Computed values

transition-state theory on HSE06-D3(BJ)//r2SCAN+rVV10 predicts that the reaction AlHMe2 → AlC2H6* + H* (AlHMe2 = hydridodimethylaluminium) at a full inhibitor layer of (dimethylamino)trimethylsilane (bound by SiMe3(NMe2) + H* → SiC3H9* + C2H7N; 2.8 per nm²) on amorphous SiO2 with 4.1 OH per 100 Å² of surface (supercell area 1.45 nm², p_gas = 10 Pa) (remark: not checked against measurements; one patch of a glass that a learned potential made; the slab has a lower form; with estimated vibrations) has an Ea(from adsorbed state, 250 °C) in the Arrhenius rate law of 0.75 eV, a log10 of the forward rate constant from the adsorbed state (s⁻¹) at 250 °C of 5.6, a lg(k_rev/s⁻¹), T = 250 °C of -9.1 and a lg of the reactive collision probability at the surface at 250 °C of -7.5.
transition-state theory on HSE06-D3(BJ)//r2SCAN+rVV10 predicts that the reaction O-H* + Hf(NMe2)4 → O-Hf(NMe2)3* + HNMe2 (Hf(NMe2)4 = tetrakis(dimethylamido)hafnium) at a full inhibitor layer of FC6H4NH2 (bound by FC6H4NH2 + OH* → C6H5NF* + H2O; 3.3 per nm²) on amorphous HfO2 with 6.7 OH per 100 Å² of surface (supercell area 1.19 nm², p_gas = 10 Pa) (remark: not checked against measurements; a surface atom is drawn up, over an unknown barrier; from a constrained structure, not a true saddle; one patch of a glass that a learned potential made; the inhibitors move aside, over an unknown barrier; with estimated vibrations) has an Ea(from adsorbed state, 250 °C) in the Arrhenius rate law of 1.21 eV, a log10 of the forward rate constant from the adsorbed state (s⁻¹) at 250 °C of -1.7, a lg(k_rev/s⁻¹), T = 250 °C of 9.3 and a lg of the reactive collision probability at the surface at 250 °C of -13.7.
transition-state theory on rev-vdW-DF2//r2SCAN+rVV10 predicts that the reaction C3H7Cl2Si* + H2 → C3H8Cl2Si + H* at a full inhibitor layer of trichloro(propyl)silane (bound by Si(nPr)Cl3 → SiC3H7Cl2* + Cl*; 1.7 per nm²) on clean (100) surface of TiN (supercell area 1.78 nm², p_gas = 10 Pa) (remark: r2SCAN+rVV10 missed its lab check on layers' densities and losses) has an Ea(from adsorbed state, 250 °C) in the Arrhenius rate law of 1.21 eV, a log10 of the forward rate constant from the adsorbed state (s⁻¹) at 250 °C of 0.6, a lg(k_rev/s⁻¹), T = 250 °C of 9.3, an Ea,des of the gaseous product at 250 °C (Arrhenius) of 1.24 eV, a log10(k_des/s⁻¹) of the gaseous product at 250 °C of 5.6 and a lg of the reactive collision probability at the surface at 250 °C of -16.1.